{"compound": "BPSe4", "space_group": "I-4", "method": "PET-OMat-S (machine-learned potential)", "C44 [GPa]": 35.01, "ν_VRH": 0.145, "polycrystalline longitudinal sound velocity [km/s]": 3.749, "aggregate shear-wave velocity V_S [km/s]": 2.416, "Debye characteristic temperature from elastic data [K]": 273.2}
{"compound": "Ru2ZnO6", "space_group": "P42/mnm, tetragonal", "system": "(001) surface plane, 9.1 Å thick film", "method": "HSE06", "calculated band gap [eV]": 0.0}
{"compound": "Mg4CuSe5", "space_group": "Immm, orthorhombic", "method": "r²SCAN", "lattice constant a [angstrom]": 3.820, "unit-cell parameter b [angstrom]": 5.371, "cell parameter along the c axis [angstrom]": 19.24, "density [g/cm3]": 4.675, "average distance from each atom to its closest neighbor [angstrom]": 2.671, "avg. distance from Mg to its 6 NNs [angstrom]": 2.716}
{"compound": "ordered Mg0.5Zn0.5Pt3", "space_group": "Fm-3m, cubic", "method": "PBEsol", "average volume per atom [A^3/atom]": 15}
{"compound": "Zr2PbC", "space_group": "P63/mmc, hexagonal", "system": "(11-20) surface plane, 6.7 Å thick film", "method": "PBEsol", "WF [eV]": 3.4}
{"compound": "Cd3AsI3", "space_group": "Pm, monoclinic", "system": "Al incorporated on the Cd sublattice (site 3 of 3), 1/12 substitution", "method": "r²SCAN", "substitution energy E_sub [eV]": 0.9}
{"compound": "Cs2RbGaF6", "space_group": "Fm-3m, cubic", "system": "Cl incorporated on the F sublattice, 1/18 substitution", "method": "r²SCAN", "substitution energy E_sub [eV]": 2.3}
{"compound": "Cd5ZnS2Te4", "space_group": "P3m1", "system": "neutral Cd interstitial, 48-atom cell", "method": "r²SCAN", "maximum atomic displacement in the host lattice [angstrom]": 0.190}
{"compound": "Ti4AgAl5", "space_group": "P4/mmm, tetragonal", "system": "(110) surface plane, 4.0 Å thick film", "method": "r²SCAN+D3(BJ)", "surface energy γ [J/m²]": 1.9}
{"compound": "PtAg8", "space_group": "I4/mmm, tetragonal", "system": "Pd incorporated on the Ag sublattice (next to 10 Ag and 2 Pt), 1/24 substitution", "method": "PET-OMat-S (machine-learned potential)", "substitution energy E_sub [eV]": -0.2}
{"compound": "Y2PdGe", "space_group": "P21/m", "system": "(001) surface, 14.5 Å film", "method": "r²SCAN", "surface energy γ [J/m²]": 1.3}
{"compound": "LaIr2PdAl4", "space_group": "R-3m, rhombohedral", "method": "r²SCAN", "lattice constant a [angstrom]": 4.234, "cell parameter along the c axis [angstrom]": 27.27}
{"compound": "PdAu2", "space_group": "R-3m, rhombohedral", "method": "r²SCAN-L", "calculated band gap [eV]": 0.0}
{"compound": "ScAgZrS4", "space_group": "Imma, orthorhombic", "method": "LDA", "conduction-band effective mass [m₀]": 0.23}
{"compound": "BaPdSn", "space_group": "P213, cubic", "system": "(001) surface plane, 10.6 Å thick film", "method": "MS-PBEl", "calculated band gap [eV]": 0.0}
{"compound": "LaFeAl2O6", "space_group": "R3, rhombohedral", "system": "neutral vacancy on the Al sublattice (site 1 of 2), 40-atom supercell, referenced to the pure elements", "method": "PBEsol", "remark": "not the ground state", "E_f [eV]": 7.8}
{"compound": "BaV3O8", "space_group": "P21/m, monoclinic", "system": "Zn incorporated on the vanadium sublattice (site 3 of 3), 1/12 substitution", "method": "r²SCAN", "lattice constant a [angstrom]": 7.434, "unit-cell parameter b [angstrom]": 5.510, "cell parameter along the c axis [angstrom]": 8.261, "mean dopant–nearest-neighbour distance [angstrom]": 1.953, "ΔV/V (per-atom volumes) [%]": 0.513}
{"compound": "Ni2HfGe2", "space_group": "P4/nmm, tetragonal", "method": "PBEsol", "mean density of states in a window of roughly ±0.2 eV centred on E_F [states/eV per atom]": 0.461, "Hill shear modulus [GPa]": 54.52, "modulus of elasticity (Hill average) [GPa]": 147.0, "C11 [GPa]": 224.9, "C12 [GPa]": 131.6, "C13 [GPa]": 129.0}
{"compound": "Ir8Cu", "space_group": "I4/mmm, tetragonal", "system": "(100) surface plane, 16.2 Å thick film", "method": "PBEsol", "surface energy γ [J/m²]": 3.3}
{"compound": "In5GaP6", "space_group": "C2, monoclinic", "method": "MS0", "hole effective mass (harmonic mean over directions) [m₀]": 0.186}
{"compound": "Sc4Ir2In", "space_group": "R-3m", "system": "neutral In vacancy, 49-atom cell, from the pure elements", "method": "MACE-MPA-0 (machine-learned potential)", "E_f [eV]": 0.8}
{"compound": "Fe2Pd6Cu", "space_group": "Fmmm", "method": "EAM (force field)", "average volume per atom [A^3/atom]": 14}
{"compound": "half-Heusler TiPtGe", "system": "Ir incorporated on the Ge sublattice, 1/8 substitution", "method": "r²SCAN+rVV10", "remark": "doubtful: it includes the strain energy of another functional's geometry", "substitution energy E_sub [eV]": 3.4}
{"compound": "TaAu2Cu", "space_group": "P4/mmm, tetragonal", "system": "neutral O interstitial, 32-atom host supercell", "method": "LDA", "mean density of states in a window of roughly ±0.4 eV centred on E_F [states/eV per atom]": 0.548}
{"compound": "Mg4Ag5Bi", "space_group": "P4/mmm, tetragonal", "system": "Sn incorporated on the Bi sublattice, 1/4 substitution", "method": "r²SCAN", "remark": "doubtful", "mean density of states in a window of roughly ±0.4 eV centred on E_F [states/eV per atom]": 0.251}
{"compound": "CaLa2Se4", "space_group": "P2/m", "system": "neutral Ca-on-La antisite (site 1 of 2), 28-atom cell, from the pure elements", "method": "MACE-MPA-0+D3(BJ) (machine-learned potential)", "E_f [eV]": 0.9}
{"compound": "HfRhCoGa", "space_group": "F-43m, cubic", "system": "(110) surface plane, 8.6 Å thick film", "method": "PBEsol", "mean density of states in a window of roughly ±0.2 eV centred on E_F [states/eV per atom]": 0.561, "largest local magnetic moment (spin contribution) [μB]": 0.000}
{"compound": "Nb6FeRh", "space_group": "Pm-3, cubic", "system": "Pt incorporated on the Rh sublattice, 1/4 substitution", "method": "PBEsol", "remark": "doubtful: the average over energy may be far from the value at the Fermi level itself, and can even change the other way", "mean density of states in a window of roughly ±0.4 eV centred on E_F [states/eV per atom]": 0.879}
{"compound": "Ga5AlAs4Sb2", "space_group": "P3m1, trigonal", "system": "Te incorporated on the Sb sublattice (next to 4 Ga), 1/8 substitution", "method": "r²SCAN", "remark": "doubtful", "substitution energy E_sub [eV]": 0.2}
{"compound": "NbW3Se5Te3", "space_group": "P3m1, trigonal", "system": "neutral vacancy on the Se sublattice (site 1 of 5), 36-atom host supercell", "method": "r²SCAN", "mean density of states in a window of roughly ±0.4 eV centred on E_F [states/eV per atom]": 0.269}
{"compound": "TiTa2NbCo8", "space_group": "Pmm2, orthorhombic", "system": "neutral Ti-on-Co antisite defect (site 4 of 4), 24-atom supercell, referenced to the pure elements", "method": "r²SCAN+rVV10", "remark": "doubtful: it includes the strain energy of another functional's geometry", "E_f [eV]": -0.1}
{"compound": "Sr2CuP2O8", "space_group": "C2/m, monoclinic", "method": "HSE06", "remark": "not the ground state", "calculated highest occupied to lowest unoccupied eigenvalue gap [eV]": 3.672, "largest local magnetic moment (spin contribution) [μB]": 0.770}